Relaxed structures from a DFT study of an ordered monolayer of C6H6O (R-OH → RO* + ½ H2, R = phenyl) on bare Pt(111)

They can include metastable forms, forms that only their symmetry keeps from distorting, and reference structures, such as a clean host or a free molecule. Many lattices were held, and may come from another functional. Learned potentials proposed many of the starting structures, and made any amorphous part.

A slab (12 C, 10 H, 2 O and 24 Pt atoms), relaxed in rev-vdW-DF2 with the first 12 atoms held:
48
Lattice="-1.3878 7.2112 0 -5.5512 0 0 0 0 30" pbc="T T F"
Pt -5.551 1.603 1
Pt -2.776 1.603 1
Pt -4.163 4.006 1
Pt -1.388 4.006 1
Pt -5.551 6.41 1
Pt -2.776 6.41 1
Pt -4.163 0.801 3.266
Pt -1.388 0.801 3.266
Pt -5.551 3.205 3.266
Pt -2.776 3.205 3.266
Pt -4.163 5.609 3.266
Pt -1.388 5.609 3.266
Pt -1.402 2.383 5.526
Pt -4.189 7.205 5.548
Pt -1.393 7.182 5.513
Pt -4.142 2.397 5.582
Pt -5.543 4.798 5.593
Pt -2.795 4.783 5.56
Pt -5.57 1.599 7.752
Pt -1.416 3.969 7.826
Pt -2.792 6.37 7.788
Pt -5.598 6.397 7.894
Pt -2.77 1.57 7.977
Pt -4.18 3.987 7.968
H -1.862 0.053 9.729
C -2.51 0.939 10.025
O -4.521 3.706 9.97
O -5.828 6.693 9.951
H -2.169 5.055 10.326
C -3.776 0.428 10.549
H -0.782 2.199 10.499
C -1.75 1.84 10.867
C -4.141 4.454 11.01
C -2.888 5.076 11.154
C -4.256 0.914 11.793
H -6.027 4.065 11.94
H -5.246 0.61 12.124
C -2.197 2.174 12.117
C -5.043 4.496 12.097
C -2.549 5.653 12.377
H -1.553 6.074 12.492
C -3.466 1.729 12.567
H -1.597 2.797 12.782
C -4.686 5.066 13.312
H -3.825 2.053 13.547
C -3.423 5.644 13.467
H -5.404 5.069 14.138
H -3.127 6.098 14.416

A slab (12 C, 10 H, 2 O and 24 Pt atoms), relaxed in rev-vdW-DF2 with the first 12 atoms held:
48
Lattice="-8.3268 0 0 0 -4.8075 0 0 0 30" pbc="T T F"
Pt -5.551 -3.205 1
Pt -2.776 -3.205 1
Pt 0 -3.205 1
Pt -6.939 -0.801 1
Pt -4.163 -0.801 1
Pt -1.388 -0.801 1
Pt -6.939 -4.006 3.266
Pt -4.163 -4.006 3.266
Pt -1.388 -4.006 3.266
Pt -5.551 -1.603 3.266
Pt -2.776 -1.603 3.266
Pt 0 -1.603 3.266
Pt -6.9 -2.422 5.534
Pt -5.522 -0.011 5.536
Pt -2.741 -0.009 5.531
Pt -4.153 -2.435 5.562
Pt -1.36 -2.387 5.557
Pt -8.307 -0.018 5.555
Pt -8.23 -3.235 7.803
Pt -2.679 -3.233 7.823
Pt -6.841 -0.84 7.82
Pt -4.066 -0.831 7.798
Pt -5.429 -3.236 7.927
Pt -1.266 -0.84 7.927
O -5.829 -3.591 9.899
O -1.629 -0.464 9.895
H -8.053 -2.398 10.27
H -3.892 -1.706 10.288
C -5.027 -3.436 10.956
C -0.852 -0.67 10.963
C -4.103 -2.385 11.123
C -8.267 -1.733 11.116
H -1.79 -3.788 11.906
H -5.96 -0.339 11.87
C -5.269 -4.321 12.035
C -1.102 -4.618 12.06
C -3.527 -2.178 12.373
C -7.7 -1.967 12.365
H -7.024 -2.811 12.492
H -2.844 -1.342 12.511
C -4.696 -4.089 13.278
C -0.535 -0.066 13.3
C -3.832 -3.005 13.46
C -8.001 -1.157 13.465
H -4.923 -4.766 14.106
H -0.763 -4.211 14.14
H -3.378 -2.81 14.435
H -7.551 -1.37 14.438

A slab (12 C, 10 H, 2 O and 24 Pt atoms), relaxed in rev-vdW-DF2 with the first 12 atoms held:
48
Lattice="-1.3878 7.2112 0 -5.5512 0 0 0 0 30" pbc="T T F"
Pt -5.551 1.603 1
Pt -2.776 1.603 1
Pt -4.163 4.006 1
Pt -1.388 4.006 1
Pt -5.551 6.41 1
Pt -2.776 6.41 1
Pt -4.163 0.801 3.266
Pt -1.388 0.801 3.266
Pt -5.551 3.205 3.266
Pt -2.776 3.205 3.266
Pt -4.163 5.609 3.266
Pt -1.388 5.609 3.266
Pt -1.395 2.363 5.526
Pt -2.799 4.764 5.55
Pt -4.18 7.189 5.546
Pt -1.387 7.169 5.525
Pt -4.153 2.382 5.592
Pt -5.545 4.79 5.591
Pt -5.579 1.525 7.799
Pt -1.417 3.915 7.799
Pt -2.791 6.322 7.797
Pt -2.763 1.479 7.94
Pt -5.587 6.34 7.916
Pt -4.187 3.922 7.966
H -2.131 4.997 9.913
C -2.67 1.246 10.028
O -4.567 3.781 10.01
O -5.634 6.601 10.027
H -3.44 2.062 10.084
H -0.83 2.465 10.208
C -3.359 0.091 10.643
C -1.418 1.662 10.666
C -2.485 4.668 10.9
C -3.746 4.071 11.029
H -6.238 5.243 11.837
C -1.042 1.151 11.878
C -1.671 4.828 12.013
C -4.474 7.044 12.022
H -5.645 1.436 12.335
C -4.174 3.694 12.329
H -5.17 3.271 12.441
C -1.938 0.32 12.597
H -5.109 6.359 12.578
C -2.08 4.437 13.286
C -3.355 3.878 13.435
H -1.697 0.034 13.624
H -1.416 4.559 14.147
H -3.711 3.567 14.422

A slab (12 C, 10 H, 2 O and 24 Pt atoms), relaxed in rev-vdW-DF2 with the first 12 atoms held:
48
Lattice="-8.3268 0 0 0 -4.8075 0 0 0 30" pbc="T T F"
Pt -5.551 -3.205 1
Pt -2.776 -3.205 1
Pt 0 -3.205 1
Pt -6.939 -0.801 1
Pt -4.163 -0.801 1
Pt -1.388 -0.801 1
Pt -6.939 -4.006 3.266
Pt -4.163 -4.006 3.266
Pt -1.388 -4.006 3.266
Pt -5.551 -1.603 3.266
Pt -2.776 -1.603 3.266
Pt 0 -1.603 3.266
Pt -5.544 -4.801 5.525
Pt -6.956 -2.411 5.524
Pt -0.012 -0.001 5.517
Pt -2.79 -4.794 5.559
Pt -4.138 -2.37 5.577
Pt -1.38 -2.43 5.61
Pt -5.583 -3.158 7.788
Pt -6.959 -0.782 7.767
Pt -1.403 -0.757 7.798
Pt -2.802 -3.159 7.915
Pt -0.012 -3.155 7.95
Pt -4.188 -0.753 7.96
H -5.263 -4.32 9.728
O -8.037 -3.831 9.884
O -2.801 -3.254 9.972
C -4.436 -0.239 10.027
H -5.793 -1.904 10.43
C -3.355 -4.24 10.604
H -0.931 -1.507 10.632
C -4.965 -1.316 10.839
C -7.968 -3.197 11.062
C -0.355 -2.03 11.402
H -6.636 -4.729 11.786
C -2.964 -4.462 11.951
C -7.187 -3.831 12.058
C -4.512 -1.541 12.11
H -2.199 -3.802 12.369
H -4.944 -2.342 12.71
C -0.328 -1.578 12.72
C -3.528 -0.684 12.67
H -0.872 -0.674 12.981
C -7.188 -3.373 13.37
C -7.93 -2.241 13.716
H -3.207 -0.854 13.702
H -6.607 -3.912 14.124
H -7.933 -1.865 14.741

A slab (12 C, 10 H, 2 O and 28 Pt atoms), relaxed in rev-vdW-DF2 with the first 14 atoms held:
52
Lattice="-9.7146 -2.4037 0 0 -4.8075 0 0 0 30" pbc="T T F"
Pt -6.939 -5.609 1
Pt -4.163 -5.609 1
Pt -8.327 -3.205 1
Pt -5.551 -3.205 1
Pt -2.776 -3.205 1
Pt 0 -3.205 1
Pt -1.388 -0.801 1
Pt -8.327 -6.41 3.266
Pt -6.939 -4.006 3.266
Pt -4.163 -4.006 3.266
Pt -1.388 -4.006 3.266
Pt -5.551 -1.603 3.266
Pt -2.776 -1.603 3.266
Pt 0 -1.603 3.266
Pt -5.572 -4.805 5.548
Pt -2.799 -4.791 5.534
Pt -0.016 -4.793 5.543
Pt -6.958 -2.397 5.529
Pt -4.167 -2.363 5.534
Pt -1.368 -2.396 5.543
Pt -8.334 -4.834 5.626
Pt -8.35 -3.15 7.806
Pt -5.56 -3.159 7.77
Pt -2.788 -3.149 7.792
Pt -1.423 -0.754 7.811
Pt -6.963 -5.576 7.942
Pt -4.174 -5.558 7.933
Pt -0.03 -3.132 7.986
H -4.891 -4.104 9.856
O -6.764 -5.956 10.011
C -4.499 -5.13 10.038
O -0.348 -3.488 9.985
H -8.521 -3.624 10.091
H -2.461 -4.429 10.415
C -5.548 -6.044 10.48
C -3.215 -5.175 10.69
C -8.87 -4.038 11.05
C -9.677 -5.193 11.055
C -5.234 -2.198 11.478
C -2.962 -1.299 11.669
H -5.998 -2.918 11.773
C -3.977 -2.211 12.054
C -8.523 -3.42 12.245
H -7.94 -2.499 12.212
H -1.99 -1.342 12.159
H -1.052 -4.166 12.315
C -0.415 -3.283 12.308
H -3.755 -2.955 12.824
C -8.948 -3.93 13.478
C -0.044 -2.665 13.497
H -8.668 -3.428 14.407
H -0.398 -3.076 14.446

A slab (12 C, 10 H, 2 O and 28 Pt atoms), relaxed in rev-vdW-DF2 with the first 14 atoms held:
52
Lattice="-5.5512 -4.8075 0 1.3878 -7.2112 0 0 0 30" pbc="T T F"
Pt -4.163 -10.416 1
Pt -2.776 -8.012 1
Pt 0 -8.012 1
Pt -4.163 -5.609 1
Pt -1.388 -5.609 1
Pt -2.776 -3.205 1
Pt 0 -3.205 1
Pt -4.163 -8.814 3.266
Pt -1.388 -8.814 3.266
Pt -2.776 -6.41 3.266
Pt 0 -6.41 3.266
Pt -4.163 -4.006 3.266
Pt -1.388 -4.006 3.266
Pt 0 -1.603 3.266
Pt -4.149 -11.995 5.529
Pt -4.154 -7.202 5.507
Pt -1.384 -7.181 5.539
Pt -1.394 -2.387 5.532
Pt -2.767 -9.628 5.623
Pt -2.748 -4.776 5.557
Pt 0.017 -4.813 5.618
Pt -2.75 -7.947 7.827
Pt 0.038 -7.946 7.79
Pt -4.139 -5.558 7.792
Pt 0.05 -3.11 7.812
Pt -1.371 -5.546 7.917
Pt -4.115 -10.338 7.991
Pt -2.731 -3.126 7.998
H -1.018 -3.066 9.75
O -4.131 -10.831 9.981
O -1.708 -5.624 9.976
C -2.098 -3.232 10.052
H -4.14 -8.123 10.155
H -1.035 -8.326 10.508
C -2.212 -4.592 10.587
C -1.168 -9.347 10.882
C -4.508 -8.666 11.035
C 1.01 -5.27 11.002
C -2.803 -4.786 11.864
C -1.693 -9.579 12.124
H 0.554 -7.054 12.128
C -4.899 -7.979 12.182
H -4.896 -6.885 12.172
C 0.588 -5.962 12.165
H -2.879 -5.808 12.241
C -3.207 -3.701 12.607
H -2.024 -8.748 12.751
C 0.241 -5.262 13.315
C 0.263 -3.861 13.334
H -3.631 -3.862 13.601
H -0.076 -5.816 14.204
H -0.042 -3.315 14.229

A slab (12 C, 10 H, 2 O and 28 Pt atoms), relaxed in rev-vdW-DF2 with the first 14 atoms held:
52
Lattice="-9.7146 -2.4037 0 0 -4.8075 0 0 0 30" pbc="T T F"
Pt -6.939 -5.609 1
Pt -4.163 -5.609 1
Pt -8.327 -3.205 1
Pt -5.551 -3.205 1
Pt -2.776 -3.205 1
Pt 0 -3.205 1
Pt -1.388 -0.801 1
Pt -8.327 -6.41 3.266
Pt -6.939 -4.006 3.266
Pt -4.163 -4.006 3.266
Pt -1.388 -4.006 3.266
Pt -5.551 -1.603 3.266
Pt -2.776 -1.603 3.266
Pt 0 -1.603 3.266
Pt -8.316 -4.806 5.523
Pt -2.783 -4.803 5.54
Pt -9.698 -2.421 5.527
Pt -1.404 -2.412 5.517
Pt -5.545 -4.781 5.569
Pt -6.932 -2.411 5.563
Pt -4.176 -2.421 5.609
Pt -9.712 -5.616 7.769
Pt -6.928 -5.606 7.802
Pt -4.165 -5.612 7.83
Pt -1.397 -0.799 7.798
Pt -8.355 -3.219 7.874
Pt -2.764 -3.221 7.905
Pt -5.57 -3.205 8.061
H -6.447 -1.736 9.821
O -8.41 -3.506 9.933
O -2.292 -2.979 9.877
C -6.124 -2.764 10.157
H -3.451 -5.22 10.606
C -7.277 -3.551 10.573
C -1.761 -3.907 10.683
H -4.135 -2.136 10.744
H -9.668 -5.181 10.884
C -4.987 -2.743 11.035
C -2.501 -5.027 11.109
C -0.506 -3.639 11.269
C -7.196 -4.326 11.762
H -8.06 -4.918 12.05
C -4.955 -3.479 12.194
C -2.052 -0.98 12.18
C -0.066 -4.416 12.336
C -6.065 -4.284 12.547
H -2.641 -1.827 12.535
H -8.818 -6.613 12.814
H -4.079 -3.458 12.844
C -0.842 -0.67 12.81
H -6.024 -4.884 13.461
H -0.495 -1.273 13.653

A slab (6 C, 5 H, 1 O and 16 Pt atoms), relaxed in rev-vdW-DF2 with the first 8 atoms held:
28
Lattice="-5.5512 0 0 0 -4.8075 0 0 0 30" pbc="T T F"
Pt -2.776 -3.205 1
Pt 0 -3.205 1
Pt -4.163 -0.801 1
Pt -1.388 -0.801 1
Pt -4.163 -4.006 3.266
Pt -1.388 -4.006 3.266
Pt -2.776 -1.603 3.266
Pt 0 -1.603 3.266
Pt -1.371 -2.432 5.527
Pt -2.765 -0.042 5.542
Pt -4.152 -2.405 5.559
Pt -5.545 -0.046 5.588
Pt -5.513 -3.249 7.813
Pt -2.743 -3.246 7.767
Pt -1.332 -0.861 7.909
Pt -4.119 -0.826 8.01
H -3.181 -4.139 9.775
O -1.47 -1.337 9.946
C -3.633 -0.293 10.137
C -2.626 -1.255 10.547
H -5.483 -4.121 10.706
C -4.785 -0.113 10.97
C -2.879 -2.082 11.673
H -2.14 -2.843 11.937
C -4.981 -0.9 12.081
C -4.029 -1.894 12.418
H -0.317 -0.767 12.705
H -4.206 -2.53 13.29

A slab (6 C, 5 H, 1 O and 16 Pt atoms), relaxed in rev-vdW-DF2 with the first 8 atoms held:
28
Lattice="2.7756 4.8075 0 -2.7756 4.8075 0 0 0 30" pbc="T T F"
Pt 0 1.603 1
Pt -1.388 4.006 1
Pt 1.388 4.006 1
Pt 0 6.41 1
Pt 0 3.205 3.266
Pt -1.388 5.609 3.266
Pt 1.388 5.609 3.266
Pt 0 8.012 3.266
Pt -2.749 4.798 5.529
Pt 0.034 4.802 5.544
Pt -1.349 7.221 5.579
Pt 1.388 7.185 5.567
Pt 0.053 1.589 7.791
Pt -1.33 3.952 7.793
Pt 1.476 3.97 7.911
Pt 0.047 6.354 8.022
H -0.849 4.784 9.742
O 1.771 4.308 9.966
C -0.222 5.659 10.105
H 0.806 2.047 10.578
C 1.068 5.203 10.599
C -0.974 6.568 10.924
C 1.55 5.702 11.839
C -0.48 7.032 12.119
H -0.251 0.551 12.189
C 0.79 6.595 12.57
H -1.066 7.726 12.725
H 1.176 6.965 13.524

A slab (6 C, 5 H, 1 O and 16 Pt atoms), relaxed in rev-vdW-DF2 with the first 8 atoms held:
28
Lattice="2.7756 4.8075 0 -2.7756 4.8075 0 0 0 30" pbc="T T F"
Pt 0 1.603 1
Pt -1.388 4.006 1
Pt 1.388 4.006 1
Pt 0 6.41 1
Pt 0 3.205 3.266
Pt -1.388 5.609 3.266
Pt 1.388 5.609 3.266
Pt 0 8.012 3.266
Pt -1.383 2.41 5.545
Pt 0.015 4.816 5.546
Pt 2.771 4.807 5.557
Pt -1.376 7.224 5.551
Pt 0.038 1.615 7.824
Pt -1.36 4.022 7.824
Pt 1.42 4.032 7.916
Pt 0.028 6.421 7.886
O 1.335 3.858 9.944
H 1.356 6.54 10.047
C 0.564 4.63 10.708
C 0.61 6.046 10.687
C -0.119 6.779 11.628
H -0.06 7.864 11.609
H -0.267 2.895 11.675
C -0.244 3.984 11.674
C -0.946 4.73 12.611
C -0.89 6.131 12.591
H -1.44 6.714 13.334
H -1.55 4.218 13.365

A slab (6 C, 5 H, 1 O and 16 Pt atoms), relaxed in rev-vdW-DF2 with the first 8 atoms held:
28
Lattice="-5.5512 0 0 0 -4.8075 0 0 0 30" pbc="T T F"
Pt -2.776 -3.205 1
Pt 0 -3.205 1
Pt -4.163 -0.801 1
Pt -1.388 -0.801 1
Pt -4.163 -4.006 3.266
Pt -1.388 -4.006 3.266
Pt -2.776 -1.603 3.266
Pt 0 -1.603 3.266
Pt -4.176 -2.431 5.522
Pt -2.779 -0.02 5.534
Pt -1.368 -2.397 5.618
Pt -0.031 -0.002 5.558
Pt -2.84 -3.214 7.809
Pt -4.208 -0.833 7.783
Pt -0.049 -3.226 7.937
Pt -1.451 -0.814 7.995
H -2.365 -4.236 9.83
O -5.343 -3.5 10.008
C -1.648 -0.252 10.098
H -3.237 -1.692 10.512
C -0.373 -4.523 10.572
C -2.253 -1.337 10.835
C -5.328 -0.296 11.724
C -1.63 -1.881 11.931
H -4.372 -4.7 12.068
C -0.39 -1.348 12.373
H -2.087 -2.712 12.474
H -5.456 -1.787 13.25
